Calculated properties

formula	space group	system	method	remark	defect level E(+1/0) − Ev, hydrostatic strain with ΔV/V₀ = -1.5% [eV]	defect level E(+1/0) − Ev, hydrostatic strain with ΔV/V₀ = +1.5% [eV]	defect level E(+1/0) − Ev, (001) biaxial strain of -2% [eV]	defect level E(+1/0) − Ev, (001) biaxial strain of +2% [eV]	ε(+1/0) − E_VBM for the lowest-energy orientation under [100] uniaxial stress at -1% strain [eV]	ε(+1/0) − E_VBM for the lowest-energy orientation under [100] uniaxial stress at +1% strain [eV]
alpha-quartz SiO2	P3221	Ga–As complex (GaSi–AsSi), in its lowest form at each charge	HSE06 hybrid DFT	the supercell may bias an open shell's anisotropy; not checked against measurements	0.498	0.478	0.546	0.434	0.498	0.464